First-principles data

* VMoS4 (space group P-3m1), -0.5% uniaxial strain along [1-100]: PBE+D3(BJ) net magnetization 0.13 Bohr magnetons per atom
* Lu3Mn2Pb2Ge (space group Cmcm): PBE net magnetization 0.00 Bohr magnetons per atom
* Fe6CoPt (space group P4/mmm): r²SCAN net magnetization 2.49 Bohr magnetons per atom
* SbFeO2F2 (space group C2/c), at 8 GPa: HSE03 net magnetization 0.00 Bohr magnetons per atom
* ordered VSnS3.5Se0.5 (space group Cm), spins ferromagnetic: revPBE net magnetization 0.16 Bohr magnetons per atom
* TiScLa2O6 (space group Pm): PBEsol net magnetization 0.10 Bohr magnetons per atom
* TiAlO3 (space group P3m1), on the lattice of AlYO3: MS2 net magnetization 0.19 Bohr magnetons per atom
* K3MoF6 (space group Fm-3m), at 15 GPa: r²SCAN net magnetization 0.30 Bohr magnetons per atom